Compound	Space group	Method	Result
NbS2Cl2	C2/m	vdW-DF-cx	enthalpy of formation -1.18 eV atom⁻¹
half-Heusler MgAuSn	F-43m	isotropic Eliashberg theory in r²SCAN	superconducting T_c within the isotropic approximation to Eliashberg theory 0.0 K